Computed values

Formula	System	Method	Remark	Result
gas-phase reaction WHBr4 → WBr3 + HBr	-	PBE0-D3(BJ)	not checked against measurements	molar enthalpy of reaction, Δ_rH_m, at 298 K 142.6 kJ/mol; reaction entropy at a temperature of 298 K and a pressure of 1 bar 148 J/(mol K)
the gas-phase reaction NbF3 → NbF2 + F	-	RPBE//PBE0-D3(BJ)	not checked against measurements; a ground state's spin is unsure	298 K enthalpy of reaction 551.2 kJ/mol
gas-phase reaction TiI4 + H2S → TiI3(SH) + HI	-	CCSD(T)//PBE0-D3(BJ)	not checked against measurements	molar enthalpy of reaction, Δ_rH_m, at 298 K 48.3 kJ/mol
the gas-phase reaction In(NMe2)3 + H2O → In(NMe2)2(OH) + HNMe2	-	r2SCAN-D4//PBE0-D3(BJ)	not checked against measurements	molar enthalpy of reaction, Δ_rH_m, at 298 K -30.3 kJ/mol
the gas-phase abstraction SiF4 + CH3 → SiF3 + CH3F	-	PW6B95-D3(BJ)//ωB97X-D3(BJ)	-	H(products) − H(reactants) at 298 K 206.7 kJ/mol
gas-phase reaction Co(MeCp)2 + H2O → Co(MeCp)(OH) + MeCpH	-	CCSD(T)//PBE0-D3(BJ)	not checked against measurements; a ground state's spin is unsure; a large T1 diagnostic	molar enthalpy of reaction, Δ_rH_m, at 298 K 162.7 kJ/mol
gas-phase reaction SiCl3(NEtMe) → SiHCl3 + MeN=CHMe	-	r2SCAN-D4//PBE0-D3(BJ)	not checked against measurements	molar enthalpy of reaction, Δ_rH_m, at 298 K 145.9 kJ/mol
the gas-phase reaction CH3CHCCCH2 → CH3CCCCH + H2	-	CCSD(T)//PBE0-D3(BJ)	not checked against measurements	298 K enthalpy of reaction 124.1 kJ/mol
the gas-phase reaction Hf(CH3O)(MeCp)2(CH3) + Si(OH)(NH2)3 → Hf(OSi(NH2)3)(CH3O)(MeCp)2 + CH4	second reactant: a molecular model of a silanol on nitride; surface modeled: silicon nitride	PW6B95-D3(BJ)//ωB97X-D3(BJ)	not checked against measurements	H(products) − H(reactants) at 298 K -188.4 kJ/mol
gas-phase reaction Si(CH3)3(N(C(CH3)(NCH3))(CH3)) → Si(CH3)(N(C(CH3)(NCH3))(CH3)) + C2H6	-	rev-vdW-DF2//PBE0-D3(BJ)	not checked against measurements	298 K enthalpy of reaction 136.2 kJ/mol
gas-phase reaction MoF6 + NH3 → MoF5(NH2) + HF	-	CCSD(T)//PBE0-D3(BJ)	not checked against measurements	molar enthalpy of reaction, Δ_rH_m, at 298 K 9.5 kJ/mol
the gas-phase reaction Zn(iPr)2 + NH3 → Zn(iPr)(NH2) + C3H8	-	CCSD(T)//PBE0-D3(BJ)	not checked against measurements	molar enthalpy of reaction, Δ_rH_m, at 298 K -53.7 kJ/mol
gas-phase reaction WH2Cp2 → WCp2 + H2	-	ωB97M-V//PBE0-D3(BJ)	not checked against measurements	298 K enthalpy of reaction 169.7 kJ/mol
gas-phase reaction CH3C(NH)NH2 → CH2C(NH)NH2 + H	-	optB88-vdW//PBE0-D3(BJ)	not checked against measurements	298 K enthalpy of reaction 388.5 kJ/mol
the gas-phase reaction SiH2(NEt2)2 → Si(NEt2)2 + H2	-	CCSD(T)//PBE0-D3(BJ)	-	molar enthalpy of reaction, Δ_rH_m, at 298 K 137.2 kJ/mol
gas-phase reaction CH3CH(CH3)NCCH2 → CH3CHCH3 + CH2CN	-	r2SCAN-D4//PBE0-D3(BJ)	not checked against measurements	298 K enthalpy of reaction 200.3 kJ/mol
gas-phase reaction SnCl3(OEt) → SnCl3(OH) + C2H4	-	ωB97M-V//PBE0-D3(BJ)	not checked against measurements	molar enthalpy of reaction, Δ_rH_m, at 298 K 59.2 kJ/mol; reaction Gibbs energy, ΔrG, at T = 298 K and p = 1 bar 8 kJ/mol; reaction Gibbs energy, ΔrG, at T = 500 K and p = 1 bar -28 kJ/mol; reaction Gibbs energy, ΔrG, at T = 700 K and p = 1 bar -64 kJ/mol
gas-phase reaction CH3CH2C(O)CHCHCCH → CH2C(O)CHCHCCH + CH3	-	rev-vdW-DF2//PBE0-D3(BJ)	not checked against measurements	298 K enthalpy of reaction 340.0 kJ/mol
gas-phase reaction Hf(CH3)2Cp2 + SiF(OH)(OSiH3)2 → Hf(OSiF(OSiH3)2)(CH3)Cp2 + CH4	second reactant: a molecular model of a silanol beside a fluoride; surface modeled: silica	ωB97M-V//ωB97X-D3(BJ)	not checked against measurements	H(products) − H(reactants) at 298 K -208.3 kJ/mol; Gibbs free energy of reaction at 100 °C and 1 bar -179.7 kJ/mol; Gibbs free energy of reaction at 200 °C and 1 bar -171.3 kJ/mol; Gibbs free energy of reaction at 300 °C and 1 bar -162.5 kJ/mol; Gibbs free energy of reaction at 400 °C and 1 bar -153.6 kJ/mol
gas-phase reaction MoCpEt(CO)3 + NH3 → MoEt(NH2)(CO)3 + CpH	-	r2SCAN-D4//PBE0-D3(BJ)	not checked against measurements	molar enthalpy of reaction, Δ_rH_m, at 298 K 169.4 kJ/mol
gas-phase reaction Ge(NMe2)4 + NH3 → Ge(NH2)(NMe2)3 + HNMe2	-	PBE0-D3(BJ)	not checked against measurements	molar enthalpy of reaction, Δ_rH_m, at 298 K 2.9 kJ/mol; reaction entropy at a temperature of 298 K and a pressure of 1 bar 39 J/(mol K)
the gas-phase reaction Al(CH3CH(CH3)O)(N(CH3)2)2 → Al(CH3CH(CH2)O)(N(CH3)2) + HN(CH3)2	-	CCSD(T)//PBE0-D3(BJ)	not checked against measurements	298 K enthalpy of reaction 176.2 kJ/mol
gas-phase reaction Ir(hfac)(CO)2 + H2 → IrH(CO)2 + Hhfac	hfac: hexafluoroacetylacetonato	ωB97M(2)//PBE0-D3(BJ)	not checked against measurements	molar enthalpy of reaction, Δ_rH_m, at 298 K 205.1 kJ/mol
gas-phase reaction GeH3(NiPr2) → GeH3(NHiPr) + propene	-	ωB97M-V//PBE0-D3(BJ)	not checked against measurements	molar enthalpy of reaction, Δ_rH_m, at 298 K 62.0 kJ/mol; reaction Gibbs energy, ΔrG, at T = 298 K and p = 1 bar 6 kJ/mol; reaction Gibbs energy, ΔrG, at T = 500 K and p = 1 bar -33 kJ/mol; reaction Gibbs energy, ΔrG, at T = 700 K and p = 1 bar -71 kJ/mol